First-principles data

TaC (P-6m2), on the lattice of MoC by PBE -> lowest optical phonon frequency at Γ (imaginary shown as negative) 585.7 1/cm
In2Al3P5 (Imm2), -2% biaxial strain in the (100) plane by PBEsol -> lowest optical phonon frequency at Γ (imaginary shown as negative) 58.96 1/cm
SiGe (P63mc, No. 186), -3% biaxial strain in the (11-20) plane by PET-OMAD-S (machine-learned potential) -> lowest optical phonon frequency at Γ (imaginary shown as negative) 47.08 1/cm
TiCrC2 (R-3m) by PET-OMat-S (machine-learned potential) -> lowest optical phonon frequency at Γ (imaginary shown as negative) 139.5 1/cm
MgBe2P2 (P-3m1), on the lattice of MgBe2As2 by PBEsol -> lowest optical phonon frequency at Γ (imaginary shown as negative) 146.1 1/cm
VNbO4 (P-421m, No. 113) by CHGNet 0.3.0 (machine-learned potential) -> lowest optical phonon frequency at Γ (imaginary shown as negative) -29.23 1/cm
Hf3Ta3Al2C4 (P3m1, No. 156) by MACE-MPA-0 (machine-learned potential) -> lowest optical phonon frequency at Γ (imaginary shown as negative) 39.64 1/cm
Co2TiWO8 (Amm2, No. 38) by PET-OMat-S (machine-learned potential) (remark: not the ground state) -> lowest optical phonon frequency at Γ (imaginary shown as negative) 101.5 1/cm